[one-shot HSE06 on r²SCAN+rVV10 orbitals and geometries] vacuum-separated ZrO2 (010) slab containing 6 cation planes and constructed from the non-centrosymmetric orthorhombic structure (space group Pca2_1), c as the polar axis, adsorbate-free 2×1 supercell of area 54 Å² containing 2 Y_Zr and 1 V_O, dopants in the second cation layer from the surface (remark: the same calculation in r2SCAN+rVV10 missed its lab check; the doped film is only metastable; the doped film is only metastable with the dopants in the middle; includes a rearrangement of a face with the dopants in the middle): dopant segregation energy E_seg referenced to the film's middle layers (negative when segregation is favoured) = 0.180 eV per Y